DFT results

Sc2GaAl3N6 (Cm) (-1% biaxial strain in the (100) plane) was studied in PET-OMAD-S+D3(BJ) (machine-learned potential), where its E_strained − E_unstrained equals 3.178 meV per atom and its mean biaxial stress (tension positive) equals -5.538 GPa.
CdZn4Te5 (I-4m2) (+0.5% biaxial strain in the (001) plane) was studied in MACE-MPA-0 (machine-learned potential), where its E_strained − E_unstrained equals 0.236 meV per atom and its mean biaxial stress (tension positive) equals 0.240 GPa.
Within GGA-PBEsol, Cd1 Ge1 O4 Zn1 (Imma) (ε_biax = +1.5% in the (010) plane) is found to have a theoretical band-gap energy of 0.70 eV.
Within GGA-PBEsol, Zr2AlN MAX phase (ε_biax = -2% in the (0001) plane) is found to have a theoretical band-gap energy of 0.00 eV.
As measured, unstrained Ta2O5 (phase not stated) has a band gap of 3.9 eV. Ta2O5 (Cmmm) (+2% biaxial strain in the (100) plane) was studied in GLLB-SC, where its theoretical band-gap energy equals 4.42 eV.
Within r²SCAN, a freestanding sheet of Se1 Te1 W1 (uniaxial ε = -0.5% along the shortest lattice translation) is found to have an ionisation energy of 4.98 eV.
In the lab, Al1 P1 (cubic, F-43m) shows a density of 2.4 g/cm³ (300 K). Al1 P1 (P-6m2) was studied in GGA-PBEsol, where its density equals 2.927 g/cm3, its mean NN distance equals 2.544 Å, its cell length a equals 3.538 Å, its cell parameter along the c axis equals 3.033 Å and its minimum nearest-neighbour distance for Al equals 2.544 Å.
Pb7S4Se3 (R-3m) (R-3m order with 14% unlike pairs) was studied in AM05, where its volume per atom equals 27.0 Å3/atom.
Within HSE06@PBE, P4 Pd1 Zn1 (Pc) (-3% [001] uniaxial strain, lateral dimensions fixed) is found to have a theoretical band-gap energy of 0.91 eV.
Ga2 In1 P3 (Cm) (+2.25% [100] uniaxial strain, lateral dimensions fixed) was studied in LDA, where its theoretical band-gap energy equals 0.85 eV.
B1 N1 (Fmm2) (ε_biax = +1.5% in the (010) plane) was studied in rev-vdW-DF2, where its longest N–X distance (X = first-shell neighbor) equals 1.472 Å and its strain perpendicular to the (010) plane equals 0.094 %.
Within PET-OMat-S (machine-learned potential), Pt3 Rh6 Ta1 Ti2 (Pmm2) (remark: without LO-TO splitting) is found to have a highest-frequency Γ mode without LO–TO splitting of 252 cm⁻¹.
Within GGA-PBEsol, Al2 Nb1 Ni1 (I-4m2) is found to have a density of states N(E) averaged over approximately EF ± 0.2 eV of 0.854 states/eV per atom, a mean magnitude of the group velocity on the Fermi surface of 2.904 10⁵ m/s, an isotropic shear modulus μ (Hill approximation) of 48.79 GPa, an aggregate Young's modulus Y (VRH) of 132.2 GPa, an elastic tensor component C11 of 192.0 GPa and an elastic tensor component C12 of 160.9 GPa.
Within PBE+D3(BJ), Ca2Cl3Br (P3m1) is found to have a directionally averaged hole effective mass (harmonic mean) of 1.415 m_0, an isotropic shear modulus μ (Hill approximation) of 9.38 GPa, an aggregate Young's modulus Y (VRH) of 23.76 GPa, an elastic tensor component C11 of 46.91 GPa and an elastic tensor component C12 of 12.49 GPa.
Within GGA-PBEsol, Ge1 O3 Zr1 (Pm-3m) (remark: doubtful; without LO-TO splitting) is found to have a highest-frequency Γ mode without LO–TO splitting of 623 cm⁻¹.
Within PBE+D3(BJ), Al1 B3 Sb4 (Imm2) is found to have a density of 4.969 g/cm3, a mean NN distance of 2.226 Å, a cell length a of 3.876 Å, a unit-cell edge length b of 13.65 Å, a cell parameter along the c axis of 6.902 Å and an average distance from the Sb site to the atoms in its nearest-neighbour shell of 2.231 Å.
Cr3 Mo1 Ni1 Zr9 (P6_3/mmc) was studied in GGA-PBE, where its formation enthalpy equals -0.05 eV atom⁻¹.
A freestanding sheet of S2 Se2 Si1 Sn1 (under an in-plane biaxial strain of -1.2%) was studied in SCAN (remark: doubtful), where its ionisation energy equals 5.76 eV.
Within GGA-PBE, tetragonal Nb5Ge3 is found to have a volume per atom of 16.8 Å3/atom.
Pt1 S1 (P4_2/mmc) (ε_biax = +0.75% in the (001) plane) was studied in r²SCAN, where its E_strained − E_unstrained equals 1.122 meV per atom and its mean biaxial stress (tension positive) equals 1.283 GPa.
Within LDA, Co3 Ge1 Pd3 Si2 (Pm) (remark: doubtful: it includes the strain energy of another functional's geometry) is found to have a formation enthalpy of -0.43 eV atom⁻¹.
C2 Sc3 Tl2 V3 (P-4m2) was studied in PET-OMat-S (machine-learned potential), where its formation enthalpy equals -0.27 eV atom⁻¹.
Within rev-vdW-DF2, Nb1 S8 Sn3 (Cmmm) (P = 1.5 GPa) is found to have a density of states N(E) averaged over approximately EF ± 0.4 eV of 0.412 states/eV per atom.
Within PET-MAD-S 1.6 (machine-learned potential), Ca4ZnBi (P4mm) is found to have a volume per atom of 32.1 Å3/atom.
Pb11Bi (Pmm2) was studied in SCAN (remark: doubtful), where its density of states N(E) averaged over approximately EF ± 0.4 eV equals 0.451 states/eV per atom.
A sheet of WSe2 was studied in GGA-PBEsol, where its electron affinity χ equals 3.61 eV.
Hf4 La2 Li1 Na1 O12 (P1) was studied in MACE-MPA-0 (machine-learned potential), where its formation enthalpy equals -3.46 eV atom⁻¹.
A freestanding sheet of Mo1 O5 V1 (uniaxial strain εyy = +1%, y in-plane and ⊥ shortest lattice vector) was studied in GGA-PBEsol, where its mean NN distance equals 1.714 Å, its distance between the outermost atomic planes equals 6.249 Å, its shortest center-to-vertex distance in the Mo coordination polyhedron equals 1.774 Å, its longest Mo–X distance (X = first-shell neighbor) equals 1.775 Å and its lateral strain ε_lat (in-plane) equals -0.312 %.
Al1 Mo2 W1 (P2/m) (ε_biax = -1.6% in the (100) plane) was studied in SCAN, where its theoretical band-gap energy equals 0.00 eV.
Nb2 S1 Se3 (P-3m1) was studied in LDA+SOC (remark: doubtful), where its density of states N(E) averaged over approximately EF ± 0.4 eV equals 0.703 states/eV per atom.
Within LDA, Pt1 S4 Sn1 (P3m1) (remark: doubtful: it includes the strain energy of another functional's geometry) is found to have a formation enthalpy of -0.51 eV atom⁻¹.
Within PET-OMat-S (machine-learned potential), a freestanding sheet of Mo2 S3 Se1 (under an in-plane biaxial strain of +1.2%) is found to have an E_strained − E_unstrained of 4.034 meV per atom and an avg. in-plane σ2D (tension > 0) of 1.745 N/m.